Calculated properties

## monoclinic HfO2, N_{O}-Nb_{Hf} associate, charge -1, spin 1/2, on the O site with 4 Hf at a mean 2.20 Å, about C1 symmetry, nucleus: Nb with 6 O at 2.05 to 2.26 Å and 1 N at 2.12 Å, part of the defect and with the most spin
hybrid DFT (HSE06) results
remark: not checked against measurements
quadrupole coupling eQVzz/h of ⁹³Nb: -126 MHz
field-gradient asymmetry η: 0.46